First-principles data

formula; case; theory; remark; E_seg^FS (substitutional site in bulk Cu → as-cleaved surface site, negative = bound) [eV]
F at the Σ27(115)[1-10] STGB in fcc Cu; area per solute atom of 1.00 nm²; r2SCAN; not checked against measurements; -2.09